crystal	space group	theory	mean Bader atomic volume of silver [Å³]	mean Bader atomic volume of indium [Å³]	mean Bader atomic volume of gallium [Å³]
Ag2InGa	R-3m	r2SCAN meta-GGA	19.3	20.5	16.7